First-principles data

- BaSi2 (P4332), +1.5% uniaxial strain along [001]: DFT (PBEsol) lowest optical phonon at the zone centre (negative if imaginary) 54.43 cm⁻¹
- Sc3N2 (P-3m1), +1.5% biaxial strain in the (0001) plane, other dimensions held: hybrid DFT (HSE06) lowest optical phonon at the zone centre (negative if imaginary) 149.7 cm⁻¹
- InScO3 (Imma), on the lattice of YScO3: MACE-MPA-0 (machine-learned potential) lowest optical phonon at the zone centre (negative if imaginary) 43.71 cm⁻¹
- NiSi2 (Fm-3m), -1.5% biaxial strain parallel to (110): HISS lowest optical phonon at the zone centre (negative if imaginary) 321.2 cm⁻¹
- ordered Ba0.5Sr0.5WO4 (I-4m2): hybrid DFT (HSE06) lowest optical phonon at the zone centre (negative if imaginary) 62.68 cm⁻¹
- Zr5Ru (Cmmm): DFT (PBEsol) lowest optical phonon at the zone centre (negative if imaginary) 79.31 cm⁻¹
- ordered Cd0.75Zn0.25S0.25Te0.75 (R3m), -1.5% biaxial strain parallel to (11-20): PET-OMat-S+D3(BJ) (machine-learned potential) lowest optical phonon at the zone centre (negative if imaginary) 19.30 cm⁻¹
- CdO (Fm-3m), -2.25% biaxial strain in the (110) plane, other dimensions held: DFT (PBEsol) lowest optical phonon at the zone centre (negative if imaginary) 274.7 cm⁻¹
- GeO (Imm2), pressurized to 1 GPa: DFT (LDA) lowest optical phonon at the zone centre (negative if imaginary) 128.9 cm⁻¹
- orthorhombic Sb2Se3 (Pnma), -2% uniaxial strain along [001]: MACE-MPA-0+D3(BJ) (machine-learned potential) lowest optical phonon at the zone centre (negative if imaginary) 15.93 cm⁻¹
- O4PbSi (C2221): DFT (r2SCAN) lowest optical phonon at the zone centre (negative if imaginary) 36.32 cm⁻¹
- S2Ta (R-3m), ε_[1-100] = -1.6%, uniaxial: HSE06+D3(BJ) lowest optical phonon at the zone centre (negative if imaginary) 239.8 cm⁻¹
- AgCuIn2Ni2 (P3m1), (11-20) in-plane biaxial strain of -3%, no out-of-plane cell relaxation: DFT (r2SCAN) lowest optical phonon at the zone centre (negative if imaginary) 86.28 cm⁻¹
- ErO4W (Cmmm): PET-OMat-S (machine-learned potential) lowest optical phonon at the zone centre (negative if imaginary) -37.22 cm⁻¹
- NaSe (P-1): DFT (PBEsol) lowest optical phonon at the zone centre (negative if imaginary) 89.05 cm⁻¹
- B2Mo (P63/mmc): DFT (PBEsol) lowest optical phonon at the zone centre (negative if imaginary) 119.8 cm⁻¹
- ordered Cs0.5Rb0.5LaO2 (P-6m2), (0001) in-plane biaxial strain of +3%, no out-of-plane cell relaxation: r2SCAN+D3(BJ) lowest optical phonon at the zone centre (negative if imaginary) 32.20 cm⁻¹, mean electronic relative permittivity 3.678, long-wavelength refractive index (mean over directions) 1.918, birefringence (extraordinary less ordinary index) -0.129
- Ba4HIN2 (R-3m), ε_[0001] = +2.25%, uniaxial: DFT (PBEsol) lowest optical phonon at the zone centre (negative if imaginary) 20.04 cm⁻¹
- H6HgRuSr (R3m): DFT (PBEsol) lowest optical phonon at the zone centre (negative if imaginary) 58.17 cm⁻¹, mean electronic relative permittivity 6.375, long-wavelength refractive index (mean over directions) 2.525, birefringence (extraordinary less ordinary index) -0.558
- Br3ClH3I2Y3 (Cm): PET-OMat-S+D3(BJ) (machine-learned potential) lowest optical phonon at the zone centre (negative if imaginary) 83.62 cm⁻¹
- Al4Fe5Si (P4/mmm), +3% biaxial strain parallel to (110): DFT (PBEsol) lowest optical phonon at the zone centre (negative if imaginary) 95.39 cm⁻¹
- Li2MgZnBi2 (P-4m2), on the lattice of Li2MgZnSb2: PET-OMat-S (machine-learned potential) lowest optical phonon at the zone centre (negative if imaginary) 33.88 cm⁻¹
- hexagonal PtSn: DFT (r2SCAN) lowest optical phonon at the zone centre (negative if imaginary) 74.26 cm⁻¹
- BBrCd2ClCsO3 (R3): DFT (PBEsol) lowest optical phonon at the zone centre (negative if imaginary) 23.89 cm⁻¹, mean electronic relative permittivity 2.668, long-wavelength refractive index (mean over directions) 1.633, birefringence (extraordinary less ordinary index) 0.009